At the HSE06 level, Ba2Sr6Ca (100) in C2/m (6.2 Å film) (remark: doubtful: it includes the strain energy of another functional's geometry) shows a surface formation energy of 0.39 J/m². According to LDA, HfTiCu3 (100) in P4/nmm (9.5 Å film) (remark: doubtful: it includes the strain energy of another functional's geometry) has a surface formation energy of 2.71 J/m².